formula, space group, case, theory, remark, result
gaseous B(CF3)2, -, name: bis(trifluoromethyl)boron, G0W0@ωB97X-D3(BJ)//ωB97X-D3(BJ), not checked against measurements, "binding energy of occupied level 13 (counted from the highest, with levels of like energy grouped) 24.7 eV; binding energy of occupied level 14 (counted from the highest, with levels of like energy grouped) 38.6 eV; binding energy of occupied level 16 (counted from the highest, with levels of like energy grouped) 41.1 eV"
beta-Si3N4, P63/m, "C on Si's site, net spin 0 μB at charge 0 and 1 μB at charge -1", r2SCAN + one-dimensional multiphonon theory with HSE06 coupling, "one charge is never the lowest (negative U); other routes probably dominate; such values missed their lab check badly, and real capture can be far faster", direct multiphonon capture cross-section at 300 K (hole capture at charge -1) 2.2e-24 cm²
GaAlSb2, P-4m2, "Bi on Al's site, an ordered alloy", HSE06, "spin-orbit coupling matters here, and is left out", transition level above valence band (+1/0) 0.59 eV; transition level below conduction band (+1/0) 0.50 eV
reaction of F⁻ with SiF3-CH2Cl in water that breaks the Si-C bond (cluster model of an as-made or post-plasma low-k film), -, "3 additional explicit water molecules, 1 M etchant, associative mechanism", ωB97M-V/SMD//B3LYP-D4, this method missed its lab check, electronic energy of the first intermediate relative to the separated reactants (adduct) -94.6 kJ/mol; electronic energy of the second transition state relative to the separated reactants (Si-O forms) -77.9 kJ/mol; electronic energy of the second intermediate relative to the separated reactants (adduct) -96.9 kJ/mol; electronic energy of the third transition state relative to the separated reactants (Si-C breaks and H transfer) 19.0 kJ/mol; electronic energy of the product complex relative to the separated reactants -198.0 kJ/mol
glassy Hf2Si2O5N2, -, "reaction Hf-O + H2 → Hf-H + H-O of one molecule with one Hf-O bond, single representative site, Hf-O length 2.11 Å, attacked Hf coordination 4 O + 2 N, leaving O coordination 1 Si + 2 Hf, angles at O of 97 and 100 deg to the bond", transition-state theory on r2SCAN+rVV10, "not checked against measurements; a learned potential made the glass; other bonds change too; may be several orders of magnitude too high; the search is unsure in glasses with a metal; includes the molecule's move from another atom, where it may react more easily; no tunnelling or back reaction", "log10 of the rate constant in s⁻¹ (once the molecule is beside the bond, 25 °C) -24.5"
amorphous oxide with a metal composition of In:Ga:Zn = 3:1:1, -, "O atom (bonded to 4 In; 3.13 Å from the defect) at an O vacancy (charge +2; the missing O was bonded to 2 In, 1 Ga and 1 Zn; nearest metals Zn at 2.3 Å, In at 2.5 Å, In at 2.7 Å, Ga at 2.9 Å and In at 3.1 Å)", r2SCAN, "not checked against measurements; a learned potential made the glass; without the cell's charged background, about 0.2 eV higher per unit of positive charge; with the core hole its sign may differ", initial-state O 1s binding-energy shift (relative to its element's mean in the defect-free film) 0.14 eV; initial-state O 1s binding-energy shift (relative to the same atom without the defect) 0.03 eV
bulk InP (F-43m) in which Y substitutes for 6.25% of the In (N_Y = 1.2×10²¹ cm⁻³), -, "periodic dopant array, charge state q = 0, cell fixed to the undoped r2SCAN+rVV10 lattice, no SOC", r2SCAN, not checked against measurements, "dopant scattering potential for electrons (rms matrix element times cell volume, between states 1.07 Å⁻¹ apart and 0.81 eV from the band edge) 77 eV Å³"
surface step NH3* + O* → NH2* + OH* on the (100) face of rhodium, -, -, harmonic transition-state theory on rev-vdW-DF2, "this method missed its lab check on barriers; the barrier may be too low, as DFT didn't follow the whole path", "log10 of the forward rate constant in s⁻¹ (200 °C, per site at unit coverages) 6.6; log10 of the forward rate constant in s⁻¹ (300 °C, per site at unit coverages) 7.4; log10 of the forward rate constant in s⁻¹ (400 °C, per site at unit coverages) 7.9; log10 of the backward rate constant in s⁻¹ (300 °C, per site at unit coverages) 7.1"
Hf0.5Zr0.5O2 (polar orthorhombic Pca2₁) doped with Ba on 3.12% of the cation sublattice and charge-balanced by vacancies on 1.56% of O sites, -, "ε = -2% (biaxial), (111) film, Zr16Hf15BaO63 SQS supercell, uniform P reversal, spacer and polar layers trading places", r2SCAN+rVV10, -, mean travel of the anions relative to the cations 0.549 Å; effective charge of an anion over its travel -1.96 e
"intermediate 2 of the aqueous SiF3-OSi(OH)3 + HF reaction (Si-O bond breaking, cluster model of SiO2)", -, "6 further explicit waters, etchant at 1 mol/L, associative path; at this point: adduct", ωB97M-V/SMD//B3LYP-D4, -, Si-O Wiberg bond order (bond to the leaving group) 0.57; intrinsic atomic orbital charge on the central Si 1.97 e; intrinsic atomic orbital charge on the leaving O -1.04 e
"indium gallium oxide (amorphous, 1 In per 2 Ga)", -, "O atom (bonded to 2 In and 1 Ga; 3.81 Å from the defect) at an O vacancy holding one H (charge -1; as H on metal; the missing O was bonded to 2 Ga; nearest metals Ga at 1.4 Å, Ga at 1.7 Å, Ga at 2.6 Å, In at 2.9 Å and In at 3.5 Å)", LAK on r2SCAN geometries, "such values missed their lab check; a learned potential made the glass; metals trap two of the electrons, and in HSE06 such forms are almost never as stable as charge +1", quadrupole coupling C_Q of ¹⁷O 4.88 MHz
Si(100)-(2×1):H (one H per dimer atom), -, "reaction Si-H* + Ga(NMe2)3 → Si-Ga(NMe2)2* + HNMe2 (ligand exchange on a hydrogen-ended surface), 1.18 nm² surface cell", r2SCAN+rVV10, not checked against measurements, "adsorption energy before reaction (negative if bound) -0.68 eV; reaction energy (from the separated reactants to the separated products) -0.74 eV; reaction energy (from the separated reactants to the adsorbed products, before desorption) -1.72 eV; desorption energy of the gaseous product 0.97 eV"
BaF2(111), -, "reaction Ba* + 2 F* + CH3OH(g) → Ba vacancy + BaF(OCH3)(g) + HF(g) at a top Ba atom (originally bonded to 7 F), 1.48 nm² cell", ωB97M-V//r2SCAN+rVV10, r2SCAN+rVV10 missed its lab check on which materials etch, overall reaction energy per atom removed 6.94 eV
amorphous SiO2 with 2.1 OSiMe3 and 2.1 OH per nm², -, "etch step (*O)3Si(OH) + HF(g) + NH3(g) → (*O)3SiF + H2O(g) + NH3(g) (HF replacing OH, with NH3 as the proton's relay), at the Si that starts bonded to O at 1.60, O at 1.61, O at 1.62 and O at 1.65 Å, whose 1.62 Å bond breaks, 1.45 nm² cell", transition-state theory on r2SCAN+rVV10, this method missed its lab check on barriers; a proton is already shared or passed in the adsorbed state; one patch of a glass that a learned potential made; one site of one small amorphous model; the products lie above the transition state, "log10 of the rate constant of crossing the barrier in s⁻¹ (from the adsorbed state, 25 °C) -5.0; log10 of the rate constant of crossing the barrier in s⁻¹ (from the adsorbed state, 250 °C) 2.6; log10 of the rate constant of crossing the barrier in s⁻¹ (from the adsorbed state, 600 °C) 6.7"
cubic Y2O3, Ia-3, "Ge_Y–Al_Y pair, charge 0, spin 1/2, on the Y site with 6 O at a mean 2.28 Å and the Y site with 6 O at a mean 2.28 Å, about C1 symmetry, nucleus: Al with 4 O at 1.82 to 1.89 Å, part of the defect, 3.87 Å from the atom with the most spin", r2SCAN on HSE06 geometries, this charge is never the stable one; the isotropic part lacks core polarization, isotropic ²⁷Al hyperfine coupling a 0.01 MHz; axial ²⁷Al hyperfine coupling b (A∥ = a + 2b) -0.25 MHz
Al(CH3)2Cl on Al-terminated NiAl(100), -, -, optB88-vdW//rev-vdW-DF2, the same calculation in rev-vdW-DF2 missed its lab check on binding energies, harmonic free energy of adsorption at 10 Pa (200 °C) -0.65 eV; harmonic free energy of adsorption at 10 Pa (300 °C) -0.37 eV; harmonic free energy of adsorption at 10 Pa (400 °C) -0.10 eV